monoclinic ordered Cd₀.₅Zn₀.₅S (No. 8) by GGA-PBEsol → electron band mass 0.14 m_0
lautite (CuAsS), N at the S position (N_S), on 1 of 8 sublattice sites by PET-OMat-S (machine-learned potential) → energy of substitution 1.83 eV